With DFT-PBEsol, we obtain for Au self-diffusion along the Σ11 (113)[1-10] symmetric tilt grain boundary in fcc Au (remark: the same calculation in r2SCAN missed its lab check; may depend on the cell's width) a change in diffusion activation energy from bulk to boundary (direction of lowest activation energy) of -0.48 eV.